compound & space group & case & functional & remark & highest Γ-point phonon frequency [cm^-1] \\
\hline
LaAuGa$_6$ & P4/mmm & under biaxial strain of -1% in the (100) plane & PET-OMat-S (machine-learned potential) & without LO-TO splitting & 245 \\